Calculated properties

ZrNi2Si2 (I4/mmm, no. 139), magnesium substituting for nickel, 1 of 10 replaced
functional: HSE06
substitution energy: 1.73 eV

Rb2PdO2 (Cmc21, no. 36), cesium substituting for rubidium (4-fold site), 1 of 12 replaced
functional: MACE-MPA-0 (machine-learned potential)
substitution energy: 0.18 eV

L12 TiPt3, arsenic substituting for platinum, 1 of 24 replaced
functional: PBEsol
substitution energy: 2.41 eV

TaVW4Mo2 (P-4m2, no. 115), zirconium substituting for tantalum, 1 of 4 replaced
functional: AM05
remark: doubtful: it includes the strain energy of another functional's geometry
substitution energy: 0.66 eV